First-principles data

r²SCAN on r²SCAN+rVV10 geometries gives a Si atom (in SiH3; bonded to 3 H, and to O of the surface) of the adsorbed product of the step O-H* + SiH3(NiPr2) → O-SiH3* + HNiPr2 on (OH + H)/Si0.5Ge0.5(100) (Si–OH and Ge–H on each dimer, alternate sides of the row) (coverage 0.82 × 10¹⁴ cm⁻²) (remark: one random arrangement of the alloy; the product may have lower forms) a Bader charge of Si (ground state) of 2.78 e, a Bader charge of Si (with the core hole, counting its charge) of 2.12 e and an adsorbate's gain of Bader electrons with the core hole (which overstates the charge transfer) of 0.29.
r²SCAN predicts that a Ga atom (bonded to 4 O; 3.92 Å from the defect) at an O vacancy with one H 2.6 Å away (charge -1; as H on metal; the missing O was bonded to 4 Zn; the metals nearest to the vacant site are Zn at 1.5 Å, Zn at 1.6 Å, Zn at 1.8 Å, Zn at 2.1 Å and Zn at 3.5 Å) in amorphous Ga-Zn mixed oxide with a molar Ga-to-Zn ratio of 1:2 (remark: not checked against measurements; a learned potential made the glass; metals trap two of the electrons, and in HSE06 such forms are almost never as stable as charge +1; without the cell's charged background, about 0.2 eV higher per unit of positive charge; with the core hole its sign may differ) has an initial-state Ga 1s binding-energy shift (relative to its element's mean in the defect-free film) of 0.01 eV and an initial-state Ga 1s binding-energy shift (relative to the same atom without the defect) of -0.07 eV.
HSE predicts that Si on Hf's site next to W on Hf's site in monoclinic HfO2 in P21/c (charge 0, spin 1, about C1 symmetry, nucleus: Hf with 7 O at 2.07 to 2.30 Å, 3.33 Å from the atom with the most spin) (remark: hardly checked against measurements for such a metal; the isotropic part lacks core polarization) has a principal ¹⁷⁷Hf hyperfine value (smallest in size) of 12.7 MHz, a principal ¹⁷⁷Hf hyperfine value (middle in size) of 13.2 MHz and a principal ¹⁷⁷Hf hyperfine value (largest in size) of 14.3 MHz.
r²SCAN gives an O atom (bonded to 1 In and 2 Ga; 2.88 Å from the defect) at an O vacancy (charge +2; the missing O was bonded to 2 In and 1 Ga; nearest metals Ga at 2.3 Å, In at 2.5 Å, In at 2.5 Å, Ga at 2.6 Å and In at 2.9 Å) in amorphous In-Ga mixed oxide with a molar In-to-Ga ratio of 3:1 (remark: not checked against measurements; a learned potential made the glass; without the cell's charged background, about 0.2 eV higher per unit of positive charge; with the core hole its sign may differ) an initial-state O 1s binding-energy shift (relative to its element's mean in the defect-free film) of 0.12 eV and an initial-state O 1s binding-energy shift (relative to the same atom without the defect) of -0.29 eV.
GGA-PBEsol gives the band of the scissor of OH2 bonded to La (one mode per cell) at the reacting site before the step La-O-H* + HfCl4 → La-O-HfCl3* + HCl (earlier: LaCp3 binds at O-H and loses Cp as CpH, then H2O replaces the grafted group's Cp with OH, releasing CpH (twice)) on α-cristobalite SiO2(101) with a single-silanol density of 4.9 nm⁻² (simulation cell of 1.6 nm²) (remark: not checked against measurements; other bonds also changed, which the equation doesn't show; rough, from few k-points) an infrared intensity (per cell, summed over both in-plane directions) of 65 km/mol.
PBE0-D3(BJ)//ωB97X-D3(BJ) gives the reactant complex (RC) of the protolysis MoBr4(g) + HCOOH(g) → Mo(HCOO)Br3(g) + HBr(g) (triplet multiplicity) (remark: not checked against measurements) an enthalpy at 298 K relative to the separated reactants of -56.9 kJ/mol.
HSE06 on r²SCAN+rVV10 geometries gives Al0.67Sc0.33N in the zinc blende structure with As on 4.17% of anion sites (zero external stress, random alloy modelled by one Al32Sc16N46As2 SQS) (remark: this method missed its lab check) a calculated band gap (counting any defect levels) of 2.91 eV.
HSE predicts that the Ca–C complex (Ca(Ga)–C(O)) in beta-gallium oxide (lowest-energy configuration for each charge state) (remark: not checked against measurements) has a relaxation volume (charge 0) of 14.2 Å³.
HSE06 (relaxed in HSE06) gives self-trapped holes (a peroxide at charge +2) in amorphous In-Ga-Zn oxide (In:Ga:Zn = 2:3:1) (average taken over sites lying at the VB edge EV) (remark: a learned potential made the glass; not checked against measurements, and a related check on crystals missed) a transition level above valence band (+2/0) of 1.02 eV and a transition level above valence band (+2/+1) of 1.41 eV.
LAK ΔSCF on r²SCAN geometries predicts that a Ga atom (with a share of the trapped electrons; neighbours O at 1.89 and 1.96 Å; H at 1.64 Å; nearest metal Ga at 2.49 Å; 1.23 Å from the defect) at an O vacancy holding one H (charge -1; as H on metal; the missing O was bonded to 2 Ga and 1 Zn; nearest metals Ga at 1.2 Å, Ga at 1.8 Å, Zn at 2.1 Å, Ga at 3.4 Å and Ga at 3.7 Å) in amorphous Ga-Zn mixed oxide with a molar Ga-to-Zn ratio of 1:1 (remark: not checked against measurements; a learned potential made the glass; metals trap two of the electrons; without the cell's charged background, about 0.2 eV higher per unit of positive charge) has a core-level Ga 2p binding-energy shift (relative to its element's mean in the defect-free film) of -0.22 eV.
r²SCAN predicts that a F-for-O substitution in Si2N2O (disilicon dinitride oxide) in Cmc2_1 (total magnetic moment 1 μB for q = 0 and 0 μB for q = -1, metastable configuration at q = 0) (remark: one charge is never the lowest (negative U); it has rearranged away from the named sites; this method missed its lab check) has a transition level above valence band (0/-1) of 2.32 eV and a transition level below conduction band (0/-1) of 3.31 eV.
HSE06 ΔSCF gives an O atom (bonded to 1 H at 0.99 Å, 1 Al at 1.83 Å and 1 Ga at 1.96 Å; bonded to the added H; at the interface) at an O vacancy with added 2 H (charge +4; 0.7 Å into the amorphous InGa3Zn2O8 from the interface) in a stack of a-Al2O3 on a-InGa3Zn2O8 (remark: atoms' shifts narrowly missed their lab check; one small model of the interface; includes a wider rearrangement of the stack; the passivant doesn't stay bonded at the defect) a core-level O 1s binding-energy shift (relative to the mean line inside the atom's own layer without the defect) of 2.71 eV.
HSE gives F on O's site next to Nb on Zr's site in monoclinic ZrO2 in P21/c (charge 0, spin 1, on the O site with 3 Zr at a mean 2.09 Å, about C1 symmetry, nucleus: Nb with 6 O at 2.09 to 2.28 Å and 1 F at 2.22 Å, part of the defect and with the most spin) (remark: not checked against measurements) a quadrupole coupling eQVzz/h of ⁹³Nb of -47.0 MHz and a field-gradient asymmetry η of 0.10.
PBEsol ΔSCF on r²SCAN+rVV10 geometries predicts that a Si atom (bonded to 3 H, and to Ir of the surface) of intact adsorbed SiH3 on Ir(111) (clean surface) (coverage 0.98 × 10¹⁴ cm⁻²) (remark: its lab check passed, but had no case like this; at best metastable, as a reacted form is lower) has a core-level Si 2p3/2 binding energy (from the Fermi level, calibrated to one measured line) of 98.86 eV.
transition-state theory on RPBE predicts that a single Ag adatom on W(110) under 1.5% of biaxial tension (remark: not checked against measurements; the prefactor is assumed, and may be tenfold off; only a scale, as the barrier is under 3 kT) has a rate per path of hopping in the easiest direction (400 °C) of 8.4e+11 s⁻¹.
r²SCAN ΔSCF on HSE06 geometries predicts that an O atom (bonded to 4 Al at 1.83 to 1.98 Å; 2.4 Å from the defect's centre; 2.7 Å into the amorphous Al2O3 from the interface at the Ga face (0001) of Al0.25Ga0.75N) at an O vacancy with added F (charge +1; 0.8 Å into the amorphous Al2O3 from the interface at the Ga face (0001) of Al0.25Ga0.75N) in a stack of Al2O3 on Al0.25Ga0.75N(0001) (remark: atoms' shifts narrowly missed their lab check; one small model of the interface; the glass has partly ordered) has a core-level O 1s binding-energy shift (relative to the same atom without the defect) of 0.71 eV.